{"compound": "Sn2CGe(11-20) surface", "space_group": "R3m", "system": "5.9 Å film", "method": "revPBE", "electron affinity (EA) [eV]": 4.04}
{"compound": "Ga2Al2NAs3", "space_group": "Cm", "method": "GGA-PBE", "heat of formation [eV per atom]": -0.41}